Simulation summary

Calculations on N diffusing along the Σ11 (113)[1-10] STGB of fcc Au with DFT (PBEsol) (remark: the same calculation in r2SCAN missed its lab check) yield an E$_{segr}$ vs the solute in its ground-state site in bulk Au (<0 = bound) of -0.50 eV.